Computed values

Calculations on AuAlS2 [P2/c] with LDA yield a calculated E_g (direct) of 1.213 eV. Calculations on NiCo [P2/m] with HSE06 yield a N(E) within ~0.4 eV of E_F of 0.309 states/eV per atom, a spin polarization P close to the Fermi level of -36.80 % and a maximum site-projected spin moment of 2.131 Bohr magnetons. When NiCo (Fm-3m) is measured, the ordered moment is 1.8 μB (for Co, neutron diffraction). Calculations on CaTlSCl [R3m] with r²SCAN+rVV10 yield a hole effective mass (harmonic mean over directions) of 0.706 m0, a modulus of rigidity (Hill average) of 14.06 GPa, a modulus of elasticity (Hill average) of 36.07 GPa, a stiffness matrix element C11 of 55.31 GPa and a stiffness matrix element C12 of 20.03 GPa. With r²SCAN+SOC, we obtain for Sc3GeTe2 [Fddd] (remark: doubtful: it includes the strain energy of another functional's geometry) a formation energy of -1.28 eV atom⁻¹. Calculations on the ScHf2NiCu2Al3 (010) surface [Amm2] (11.1 Å film) with MACE-MPA-0 (machine-learned potential) yield a surface energy of 2.00 J m-2. Calculations on SrZnOTe [Cmc21] with HISS yield a calculated E_g (direct) of 3.186 eV and a hole effective mass (harmonic mean over directions) of 0.376 m0. Calculations on the (11-20) surface of SrCaNiZn [R3m] (6.3 Å film) with MACE-MPA-0 (machine-learned potential) yield a surface energy of 0.61 J m-2. Calculations on BeZnSi2As4 [I-4] with LMBJ yield a calculated widest band gap in the vicinity of the Fermi level of 1.720 eV and a calculated gap between the highest occupied and lowest unoccupied levels of 1.720 eV. With HSE06, we obtain for the point defect P_N (4-fold site) in NaHCN2 [Pbcm] (6.25% P) a calculated widest band gap in the vicinity of the Fermi level of 4.280 eV and a calculated gap between the highest occupied and lowest unoccupied levels of 4.280 eV. Calculations on YbPdPb [P-62m] with r2SCAN yield an a of 7.850 Å and a lattice parameter c of 3.831 Å. Calculations on cubic potassium metatantalate with WC yield a calculated widest band gap in the vicinity of the Fermi level of 2.096 eV and a calculated gap between the highest occupied and lowest unoccupied levels of 2.096 eV. In experiments on it, the band gap is 3.6 eV (perovskite). With r2SCAN, we obtain for the CaPdPtGe2 (100) surface [P4/nmm] (6.5 Å film) a work function Φ of 4.12 eV. With rigid-ion Morse (force field), we obtain for the tin(IV) oxide (001) surface [Fd-3m] (9.0 Å film) a surface energy of 1.31 J m-2. Calculations on As2Sb2Te2Se [P2_1/m] with r²SCAN+rVV10 yield a cell volume per atom of 27.8 Å³/atom. Calculations on Zn4CdIn3Ga4 [I4mm] with vdW-DF3-opt2 yield a cell volume per atom of 19.6 Å³/atom. Calculations on the (0001) surface of Ti2VMo2 [R-3m] (4.5 Å film) with GAM (remark: doubtful: it includes the strain energy of another functional's geometry) yield a surface energy of 2.87 J m-2. With PBEsol, we obtain for the RuCo2Ni (11-20) surface [P-6m2] (7.7 Å film) a work function Φ of 4.55 eV. With r2SCAN, we obtain for the point defect P_C (site 2 of 2) in Si8C7Ge [F-43m] (1 in 28) an a of 9.076 Å, a mean distance between the dopant and its 4 nearest neighbours of 2.219 Å and an atomic volume change ΔΩ/Ω_0 of 1.605 %. With HSE06, we obtain for a (11-20)-cut slab of ZnSnSbBi (about 9 Å thick (on the ordered crystal's own axes), with P for the outermost Bi) an E_vac − E_CBM of 4.34 eV. Calculations on the (11-20) surface of CsNaPH [P3m1] (5.1 Å film) with PBEsol yield an E_vac − E_VBM of 1.88 eV. Calculations on the GaAl5 (10-10) surface [P-3m1] (9.9 Å film) with r²SCAN+D3(BJ) yield a work function Φ of 4.24 eV. With LDA, we obtain for the neutral point defect v_In (site 3 of 4) in MgIn9Ga2 [P4/mmm] (24-atom cell, from the pure elements) (remark: doubtful: it includes the strain energy of another functional's geometry) a formation energy of 0.71 eV. Calculations on ordered Mg0.5Zn0.5Se [Pna2_1] with PET-OMat-S (machine-learned potential) yield a cell volume per atom of 25.3 Å³/atom. Calculations on a (001)-cut slab of Sc2TaNbGe2 (about 15 Å thick) with HSE06 yield a calculated energy gap of 0.00 eV.